At the r²SCAN level, a (0 1 1)-oriented orthorhombic Ba$_{3}$Sr$_{4}$O$_{7}$ surface (Immm) (terminated by half a layer of Ba over O, Ba, O and Sr) shows a tensile surface stress averaged over directions of 1.3 N/m.
At the r²SCAN level, a (1 0 1)-oriented tetragonal Rh$_{2}$CoSn surface (I4/mmm) (terminated by half a layer of Co over Rh) shows a tensile surface stress averaged over directions of 0.3 N/m.
At the r²SCAN level, a (1 1 0)-oriented tetragonal Ag$_{2}$BeSnS$_{4}$ surface (I$\bar{4}$2m) (terminated by half a layer of Ag over S) shows a tensile surface stress averaged over directions of 0.8 N/m.
At the r²SCAN level, a (10$\bar{1}$10)-oriented rhombohedral Hf$_{4}$NbC$_{5}$ surface (R$\bar{3}$m) (terminated by Hf$_{4}$NbC$_{5}$ over Hf$_{4}$NbC$_{5}$) shows a tensile surface stress averaged over directions of 3.2 N/m.
According to r²SCAN, a (10$\bar{1}$1)-oriented hexagonal terbium trihydride surface (terminated by 2 H over H and Tb) has a tensile surface stress averaged over directions of 0.7 N/m.
At the r²SCAN level, a (1 1 0)-oriented cubic Ni$_{2}$TiIn surface (Fm$\bar{3}$m) (terminated by Ni$_{2}$TiIn over Ni$_{2}$TiIn) shows a tensile surface stress averaged over directions of 2.8 N/m.
At the r²SCAN level, the (010) surface of SrPdIn4 (Cmcm) (ending in half a plane of In over In) shows a tensile surface stress averaged over directions of 0.4 N/m.
According to r²SCAN, a (0 1 1)-oriented orthorhombic silver metasilicate surface (P2$_{1}$2$_{1}$2$_{1}$) (terminated by half a layer of Ag over Ag) has a tensile surface stress averaged over directions of -0.7 N/m.